DFT results

r2SCAN gives Cu5LiAs2Se8 (P-4) a bulk elastic modulus of 59 GPa.
r2SCAN gives Hf3Nb2Sb3 (P4/nmm) an average surface energy of the equilibrium crystal shape of 0.88 J m⁻², a relative area of the most exposed facet family in the Wulff construction of 51 %, a Wulff shape flatness of 2.33, an elongation of the Wulff shape of 1, a Wulff shape sphericity Ψ of 0.79 and a ΔEf (5 nm particle) of -0.305 eV atom⁻¹.
r2SCAN gives Ti2KS4 (P21/m) a shear modulus G of 22 GPa and an elastic modulus (E) of 55 GPa.
r2SCAN predicts that a neutral vacancy on the oxygen sublattice in Ta16Ba13O48 (Fm-3m) has a change in net spin moment caused by a single vacancy of 0.00 μ_B.
r2SCAN+rVV10 predicts that MoCuCsTe4 (I-4) has a net spin moment of 0.00 μ_B/atom.
r2SCAN predicts that Zr3MoSi4O16 (Pmm2) has a density ρ of 4.71 g cm⁻³, a formation energy with respect to competing phases of 78 meV atom⁻¹ and a cohesive energy per atom of 6.75 eV atom⁻¹.
r2SCAN predicts that Nb11W2InSe2 (P4/mmm) has a cell volume per atom of 18.9 Å³/atom.
r2SCAN+rVV10 predicts that Ca4BaTe5 (R-3m) has a shear modulus G of 25 GPa and an elastic modulus (E) of 61 GPa.
HSE06 gives Ti4Cs18O17 (P21/c) a theoretical direct gap Eg^dir of 2.36 eV.
r2SCAN gives TaMgLiO4 (P4122) a shear modulus G of 55 GPa and an elastic modulus (E) of 143 GPa.
r2SCAN gives a (201)-oriented PtTa surface (P4/mmm) an E_vac − EF of 4.66 eV.
r2SCAN+U+rVV10 gives Cu7Al2O10 (P-1) a density ρ of 5.77 g cm⁻³ and a formation energy with respect to competing phases of 87 meV atom⁻¹.
HSE06 gives Cd2Ca8As2S7 (R-3m) a theoretical direct gap Eg^dir of 2.09 eV.
r2SCAN gives a (100)-oriented Re5WHf2Y surface (Cmcm) a γ_surf of 2.67 J m⁻².
r2SCAN gives Cr3CaLi4O12 (I-4) a formation energy per atom of -2.18 eV atom⁻¹.
r2SCAN gives Ir24Zn24B (Pm) a formation energy per atom of -0.21 eV atom⁻¹.
r2SCAN gives Ni4La3O12 (R-3c) a formation energy per atom of -1.95 eV atom⁻¹.
r2SCAN gives RuGdO4 (C2/c) a density ρ of 7.27 g cm⁻³, a formation energy with respect to competing phases of 52 meV atom⁻¹ and a cohesive energy per atom of 5.81 eV atom⁻¹.
r2SCAN predicts that AlCoFe6Zr4 (P-3m1) has a formation energy per atom of -0.26 eV atom⁻¹.
r2SCAN gives Mn2ThB2C (I4/mmm) a density ρ of 8.00 g cm⁻³, a formation energy with respect to competing phases of 93 meV atom⁻¹, a cohesive energy per atom of 5.78 eV atom⁻¹ and an electronic density of states at the Fermi level N(EF) of 0.33 per eV per atom.
r2SCAN predicts that interstitial H in Nb2Re (P-3m1) (remark: in a cell of 9 atoms) has a H binding energy (one added atom) of -0.23 eV and a ΔV_rel(H_i) of 3.1 Å³.
HSE06 gives normal spinel TiFe2O4 a theoretical direct gap Eg^dir of 2.93 eV, a density ρ of 4.81 g cm⁻³ and a formation energy with respect to competing phases of 12 meV atom⁻¹. When it is measured, the band gap is 2.12 eV and the density is 4.78 g/cm³ (ulvöspinel).
r2SCAN predicts that CsCa3SiAs (P-421m) has a formation energy per atom of -0.75 eV atom⁻¹.
HSE06 predicts that AgNiVO4 (R-3) has a theoretical E_gap of 3.67 eV.